Computed values

[derived from a calculation of effective masses (r2SCAN on HSE06+D3's structure, without spin-orbit coupling)] Cd2P2Se6 [R-3]: mean electron mass within the layers in r2SCAN = 0.16 mₑ